First-principles data

Within RPBE at r2SCAN's lattice, N on P's site next to Te on P's site in zinc-blende GaP [F-43m] (charge +1, Cs symmetry) is found to have a mean N–Ga distance over 4 neighbors of the defect N atom in a 64-site cell with one k-point of 2.062 Å.